Simulation summary

| Compound | Symmetry | Case | Theory | Remark | Result |
|---|---|---|---|---|---|
| O vacancy close to the Si(110)/SiO2 interface | - | 0.7 Å into the amorphous SiO2 from interface 1, total charge 0, reaction: Si-Si + H2 → Si-H + H-Si | r2SCAN + transition-state theory with a kT/h prefactor | one path at one site in one model; may include a change elsewhere in the stack; not checked against measurements | log10 of the ZPE-corrected forward rate constant in s⁻¹ at 125 °C -6.0; log10 of the ZPE-corrected forward rate constant in s⁻¹ at 400 °C 1.9; log10 k_r (s⁻¹, ZPE-corrected, T = 125 °C) -15.8; log10 k_r (s⁻¹, ZPE-corrected, T = 400 °C) -3.9 |
| Si–Si bond rupture in aqueous medium with HF2⁻ as the etching species (silicon represented by the cluster Si(SiH3)(OH)2–SiH3) | - | 2 extra explicit H2O, [etchant] = 1 M, associative pathway | PBE0-D3(BJ)/SMD//B3LYP-D4 | this method missed its lab check | overall free-energy barrier ΔG‡ (25 °C, largest climb from the reactants or any earlier minimum) 57.3 kJ mol⁻¹; log10 of the per-bond transition state theory rate in s⁻¹ at 25 °C in 1 M etchant 2.7 |
| bare, unpassivated (001) surface of the monoclinic polymorph of HfO2 | - | F atom (bonded to Hf of the surface) of reacted MoF6 (split into F4Mo (on Hf and O) and 2 × F (on Hf)), 0.95 nm⁻² coverage | r2SCAN+rVV10 | the surface is metastable, as it has a lower form; other products may be lower | bond length between adsorbate F and surface Hf 1.93 Å; height above the topmost non-hydrogen atom of the adsorbate-free surface 1.1 Å |
| Ru-site Ti in amorphous Ru50Zr50 | - | average over sites | r2SCAN meta-GGA | this method missed its lab check; a learned potential made the glass; some hops differ from the host atom's; sites were chosen for an easy hop of the host's atom | activation energy of the vacancy hop relative to that of Ru itself (difference in barriers minus vacancy binding) 0.87 eV |
| magnesium interstitial in amorphous SrTiO3 | - | defect charge +2, E_F at mid-gap, mean over cells (lowest-energy site in each) | PBEsol on r2SCAN geometries | not checked against measurements; a learned potential made the glass | E_sol vs. bulk Mg -3.07 eV; E_sol vs. isolated Mg atom -4.79 eV |
| rutile SnO2 | - | Ag_Sn, charge 0, spin 1/2, about C2h symmetry, nucleus: Sn with 6 O at 2.02 to 2.07 Å, 3.21 Å from the atom with the most spin, mean of 2 alike | HSE06 hybrid DFT | the isotropic part lacks core polarization | isotropic component of the tin-119 hyperfine tensor 168 MHz; ¹¹⁹Sn dipolar hyperfine coupling T (A∥ = a_iso + 2T) -3.42 MHz |
| a-In–Ga–Zn–O with cation ratio In:Ga:Zn = 3:2:1 | - | Ga atom (bonded to 4 O; 3.48 Å from the defect) at an O vacancy holding one H (charge -1; as H on metal; the missing O was bonded to 1 In, 2 Ga and 1 Zn; nearest metals Ga at 1.8 Å, Ga at 2.2 Å, In at 2.5 Å, Ga at 3.0 Å and Zn at 3.2 Å) | r2SCAN meta-GGA | not checked against measurements; a learned potential made the glass; it may ionize in a larger cell; metals trap two of the electrons, and in HSE06 such forms are almost never as stable as charge +1; includes a lasting rearrangement of the glass; without the cell's charged background, about 0.2 eV higher per unit of positive charge; with the core hole its sign may differ | initial-state Ga 1s core-level binding energy shift relative to the Ga average in the defect-free film -0.17 eV; Ga 1s binding energy shift in the initial-state approximation, relative to the same atom without the defect -0.09 eV |
| α-Al2O3 | #167 | H_i–Si_Al, total magnetic moment 1 μB for q = +1 and 0 μB for q = 0, metastable configuration at q = 0 | r2SCAN meta-GGA | one charge is never the lowest (negative U); such values missed their lab check | energy released on relaxing charge state +1 from the equilibrium geometry of charge state 0 to its own 2.36 eV; dimensionless Huang–Rhys coupling constant S for the defect relaxing in charge state +1 from its charge 0 geometry 41; effective phonon energy at charge +1, +1/0 configuration coordinate 53 meV; energy released on relaxing charge state 0 from the equilibrium geometry of charge state +1 to its own 2.34 eV; dimensionless Huang–Rhys coupling constant S for the defect relaxing in charge state 0 from its charge +1 geometry 40; effective phonon energy at charge 0, +1/0 configuration coordinate 54 meV |
| ZnS | #216 | S-site Cl at the 30° Zn-core Shockley partial, Burgers vector 1/6⟨112⟩, line along ⟨110⟩, glide plane (111), core structure: glide set, unreconstructed, one defect per 15.2 Å of line | r2SCAN meta-GGA | not checked against measurements; includes the potential of a charged line, which depends on the cell | charge transition level ε(+1/-1) at the dislocation core, relative to the bulk VBM 1.46 eV |
| a-In–Ga–Zn–O with cation ratio In:Ga:Zn = 5:1:6 | - | O atom (of a hydroxyl; neighbours In at 2.18 Å (which has 5 O), In at 2.26 Å (6 O), In at 2.26 Å (6 O); H at 1.032 Å; 1.03 Å from the defect) at interstitial H (charge +1; as a hydroxyl; nearest metals In at 2.4 Å, Zn at 2.5 Å, In at 2.6 Å, In at 2.7 Å and In at 3.0 Å), broadening of 1 eV, energy axis shifted so the ZnO peak matches experiment | r2SCAN with a full core hole | such values missed their lab check; a learned potential made the glass | leading-edge position of the O K-edge XAS at σ_abs = 0.25 Mb 532.51 eV; centre of gravity of the oxygen K-edge X-ray absorption spectrum over 528–548 eV 539.67 eV; O K-edge XAS peak position (1st of 4 peaks) 533.7 eV; energy of the 2nd of 4 maxima in the oxygen K-edge X-ray absorption spectrum 535.9 eV; energy of the 3rd of 4 peaks in the O K-edge XAS spectrum 538.6 eV; position of the 4th of 4 absorption peaks at the O K edge 546.8 eV |
| antipolar orthorhombic Pbca ZrO2 | - | ε_xx = ε_yy = -2% referred to the polar phase's (101) plane, this phase's own lowest-energy orientation | HSE06 on r2SCAN+rVV10 geometries | not checked against measurements | energy referenced to the polar Pca21 film -16.5 meV per formula unit |
| β-Ga2O3 | C2/m | Se on O's site, on the O site with 3 Ga neighbours at a mean 1.91 Å, net spin 0 μB at charge +2 and 1 μB at charge +1 | DD-r2SCAN | a lower electronic state was found; one charge is never the lowest (negative U); one vibration describes it poorly; such values missed their lab check | dimensionless Huang–Rhys coupling constant S for the defect relaxing in charge state +2 from its charge +1 geometry 45; effective phonon energy at charge +2, +2/+1 configuration coordinate 54 meV; dimensionless Huang–Rhys coupling constant S for the defect relaxing in charge state +1 from its charge +2 geometry 69; effective phonon energy at charge +1, +2/+1 configuration coordinate 33 meV |
| cubic Sc2O3 | Ia-3 | N on O's site next to a vacancy of Sc, in its lowest form at each charge | DD-r2SCAN | not checked against measurements | relaxation volume (charge state +2, electron reservoir at the VBM) 3.7 Å^3; relaxation volume for q = +2, E_F at the CBM 6.3 Å^3; minimum dE_f/dε over defect orientations for biaxial tensile strain in the (001) plane, q = +2, E_F at the VBM -62 meV/%; largest (most positive) strain derivative of the formation energy among defect orientations, (001) biaxial tension, charge state +2, Fermi level at the valence band maximum -36 meV/%; rate of change of the formation energy with uniaxial-stress tensile strain along [110], q = +2, Fermi energy at the valence band edge, lowest value over orientations -48 meV/%; maximum strain derivative of the defect formation energy over orientations, uniaxial tension along [110], charge state +2, Fermi level at the VBM 20 meV/% |
| regular O atom near the interface of amorphous SiO2 on rutile SnO2(101) | - | 0.8 Å into the amorphous SiO2 from interface 1, total charge +1, reaction: O-H → H on another O, sought towards the channel's middle | r2SCAN meta-GGA | one path at one site in one model; a route with other bond changes is lower; only H's modes are counted; not checked against measurements | ZPE correction to E_a,fwd with ordinary hydrogen (protium) -0.124 eV; ΔE_ZPE‡ (forward, D) -0.088 eV; ZPVE correction to the reverse reaction barrier with H -0.133 eV; ZPE(transition state) − ZPE(final state) for deuterium -0.094 eV; change in reaction energy due to zero-point energy, for hydrogen 0.009 eV; reaction ZPE change, products minus reactants, with D 0.007 eV |
| amorphous In-Ga-Zn oxide (In:Ga:Zn = 1:4:1) | - | Ga atom (bonded to 4 O; 3.40 Å from the defect) at an O vacancy holding one H (charge -1; as H on metal; the missing O was bonded to 2 Ga and 1 Zn; nearest metals Ga at 1.5 Å, Ga at 1.5 Å, Zn at 2.1 Å, Zn at 3.5 Å and Zn at 3.6 Å) | r2SCAN meta-GGA | not checked against measurements; a learned potential made the glass; metals trap two of the electrons, and in HSE06 such forms are almost never as stable as charge +1; without the cell's charged background, about 0.2 eV higher per unit of positive charge; with the core hole its sign may differ | initial-state Ga 1s core-level binding energy shift relative to the Ga average in the defect-free film -0.25 eV; Ga 1s binding energy shift in the initial-state approximation, relative to the same atom without the defect 0.04 eV |
| H-terminated Ge(111) (one H per surface Ge atom) | - | band of the antisymmetric C-H stretch of CH3 bonded to Si (6 modes per cell) at the reacting site after the step Ge-H* + SiMe3(NMe2) → Ge-SiMe3* + HNMe2, in-plane cell area of 1.2 nm² | r2SCAN+rVV10 | the product may have lower forms | average length of the stretching bonds 1.094 Å; axial component of the bond's Cartesian interatomic force constant 30.2 eV/Å² |
| non-crystalline ZrO2 layer over a non-crystalline Al2O3 underlayer | - | O vacancy (charge 0; 1.1 Å into the amorphous Al2O3 from the interface; nearest its centre are Al at 1.5 Å, Al at 1.7 Å and Zr at 2.0 Å) in a stack | PBEsol on HSE06 geometries | atoms' shifts narrowly missed their lab check; one small model of the interface | defect-induced ΔE_B(O 1s) (initial state, one atom 2.7 Å from the defect center, lower of 2 distinct values there) -0.47 eV; defect-induced chemical shift of the oxygen 1s binding energy (initial state, one atom, higher-valued of 2 environments at 2.7 Å from the defect centre) 0.00 eV; initial-state O 1s binding energy shift due to the defect, for a single atom 2.8 Å from the defect centre 0.03 eV; defect-induced ΔE_B(O 1s) (initial state, one atom 2.9 Å from the defect center, lower of 2 distinct values there) -0.25 eV; defect-induced chemical shift of the oxygen 1s binding energy (initial state, one atom, higher-valued of 2 environments at 2.9 Å from the defect centre) -0.14 eV; initial-state Al 2p binding energy shift due to the defect, for a single atom 3.3 Å from the defect centre -0.03 eV |
| Ru2Al3 | #139 | unsupported 2.86-nm-thick nanosheet with (001) faces, made, 20-atomic-layer slab, both surfaces Al-terminated, unrelaxed spacing of 1.26 Å to the subsurface Ru layer, T = 300 K, transport along [010] | PBEsol on rescaled r2SCAN geometries | not checked against measurements | conductance per unit width in the ballistic limit 18.0 G₀/nm; G_ballistic/A 0.490 ×10¹⁵ S/m²; ballistic G/A as a fraction of the bulk value 0.994; fraction of bulk conductivity at the same constant scattering time 1.01 |
| CoAl | #221 | uniaxial tension along [100] superimposed on a constant hydrostatic pressure of 4 GPa, other stress components relaxed, stress and strain relative to the hydrostatic state | r2SCAN meta-GGA | run without spin, though a magnetic state lies lower at the highest stress; past the first instability in r2SCAN | H(ε = 27.5%) − H(ε = 0) in tension 301.5 meV/atom; H(ε = 30%) − H(ε = 0) in tension 341.3 meV/atom; H(ε = 32.5%) − H(ε = 0) in tension 383.9 meV/atom; H(ε = 35%) − H(ε = 0) in tension 430.0 meV/atom; H(ε = 37.5%) − H(ε = 0) in tension 479.7 meV/atom; H(ε = 40%) − H(ε = 0) in tension 533.1 meV/atom |
| C2H4 on Si(111) whose top Si atoms each carry one Cl | - | associative (non-dissociative) adsorption at 0.87 nm⁻² | r2SCAN+rVV10 | - | slab deformation energy 0.00 eV; adsorbate deformation energy 0.00 eV; adsorbate-surface interaction energy E_int at the adsorbed geometry -0.16 eV; non-local dispersion part of the adsorption energy -0.10 eV; ΔE_ZPE on adsorption 0.02 eV; highest harmonic ν̃ of the adsorbate 3222 1/cm |
| α-AlF3(01-12) at its sixfold-coordinated site | - | reaction Al* + F* + SiI4(g) → AlI* + SiFI3(g) at a top Al atom (originally bonded to 6 F), surface area of 1.92 nm² per cell | r2SCAN+rVV10 | not checked against measurements | reaction energy ΔE for taking up the ligand -0.06 eV |
| HfN | #225 | vacancy-mediated iridium diffusion, substitutional on the Hf site, paired with V_Hf | RPBE on r2SCAN geometries | not checked against measurements; activation energies built on it missed their lab check | activation energy for migration in three dimensions 2.57 eV; energy of the highest solute–vacancy exchange transition state above the lowest-energy solute–vacancy pair 0.63 eV |
| amorphous In-Zn-O with In:Zn = 2:1 | - | In atom (neighbours O at 2.01, 2.06 and 2.08 Å; nearest metal In at 2.99 Å; 2.94 Å from the defect) with the most spin in its sphere at an O vacancy holding one H (charge 0; as H on metal; the missing O was bonded to 3 In; nearest metals In at 2.1 Å, In at 2.2 Å, In at 2.8 Å, In at 2.9 Å and In at 3.5 Å) | LAK on r2SCAN geometries | not checked against measurements; a learned potential made the glass; the structure isn't a minimum in HSE06; the isotropic part lacks core polarization; this form is never the stable one in HSE06 | A_iso(¹¹⁵In) 1859 MHz; ¹¹⁵In hyperfine coupling tensor principal component (smallest in magnitude) 1774 MHz; second-strongest principal hyperfine coupling to the indium-115 nucleus 1777 MHz; principal hyperfine parameter A_ii of ¹¹⁵In (largest in magnitude) 2025 MHz |
| GaF3(01-12) at its sixfold site | - | reaction Ga(Me2amd)* + 2 F* → Ga vacancy + GaF2(Me2amd)(g) (Me2amd = N,N'-dimethylacetamidinate) at a top Ga atom (originally bonded to 6 F), 2.01 nm² cell | RPBE//r2SCAN+rVV10 | not checked against measurements | E_des(etch product) 1.84 eV |
| an extra O atom in amorphous Mo36Si18N46 | - | in one cell, at the most stable site, with nearby atoms Si 1.65, Mo 2.03, Mo 2.08 Å away, without zero-point energy | PBEsol on rescaled r2SCAN geometries | not checked against measurements; a learned potential made the glass | dissolution energy per atom from gaseous triplet O2 at the most stable site -2.92 eV |
| a Si dangling bond (backed by three Si) near the interface of HfO2 on Si(001) | - | 0.7 Å into the Si from interface 2, the lower (001) face of Si against HfO2, total charge 0, reaction: among the atoms of Si-H + HCl, a step that breaks Si-H, O-H and Hf-Cl and forms Si-Cl, Hf-Cl, Hf-H and H-H | r2SCAN+rVV10 | one path at one site in one model; not checked against measurements | initial-state energy relative to the isolated neutral passivated site and gas-phase HCl -0.69 eV; product-state energy referenced to the isolated neutral passivated defect and gaseous HCl -0.83 eV |
| Ta(NtBu)(NEt2)3 adsorbed on bare Al(111) | - | associative (non-dissociative) adsorption at 0.69 nm⁻² | r2SCAN+rVV10 | partly dissociated, with a bond stretched by over 18% | length of the shortest adsorbate-to-surface Ta-Al bond 3.02 Å; length of the shortest adsorbate-to-surface N-Al bond 1.97 Å; largest Ta-N bond length change, adsorbed minus free molecule 0.398 Å; largest C-N bond length change, adsorbed minus free molecule 0.033 Å; largest C-H bond length change, adsorbed minus free molecule -0.010 Å |
| SiH3SiH2SiH2 adsorbed on Si-terminated NbSi2(10-12) precovered with 9.1 Cl per nm² | - | 1.53 nm² cell | RPBE//rev-vdW-DF2 | the same calculation in rev-vdW-DF2 missed its lab check on clean surfaces; the surface itself rearranges; the layer rearranges into a higher form than its reference, and a lower one may exist; the layer has a lower arrangement that the search missed; the search may have missed a lower arrangement of the layer; may include a further rebuilding of the surface | E_form using SiH4 gas and H2 gas as references 0.24 eV |
| the reaction Al(C2H5)2* + RuCl2(CO)3* → Al(C2H5)2Cl* + RuCl(CO)3* on Al/Ru-terminated RuAl(110) | - | - | r2SCAN+rVV10//rev-vdW-DF2 | the same calculation in rev-vdW-DF2 missed its lab check; a much lower path may exist; only an estimate, as no saddle converged; the slab's lower magnetic state isn't used | reaction barrier referenced to the separately adsorbed reactants 1.41 eV |
| reaction CoCp(CO)2* → Co(CO)2* + (Cp)* on Co/Si-terminated CoSi(100) precovered with 14.1 Si per nm² | - | in-plane cell area 1.56 nm² | harmonic transition-state theory on RPBE//rev-vdW-DF2 | the barrier may be too high, as the path starts above the reactants' lowest state; the surface itself rearranges; DFT didn't follow the whole path; may be too fast, as any rise to the separated fragments isn't counted | log10 of the reactive uptake coefficient per gas-surface collision at T = 300 °C -10.4 |
| AlN:Hf with compensating cation vacancies, layered hexagonal with the layers fixed flat, cation-site fractions 6.25% Hf and 2.08% vacant | - | in-plane lattice fixed to that of wurtzite (0001) at +1% biaxial strain, one Al44Hf3N48 special quasirandom structure | HSE06 on r2SCAN+rVV10 geometries | this method missed its lab check | calculated E_g (counting any defect levels) 3.93 eV |
| alpha-quartz SiO2 | #154 | Vac_Si–As_Si, most favourable atomic arrangement for each defect charge | r2SCAN meta-GGA | depends on the cell's size; not checked against measurements | relaxation volume (charge state +1, electron reservoir at the VBM) -6.8 Å^3; relaxation volume for q = +1, E_F at the CBM 8.2 Å^3 |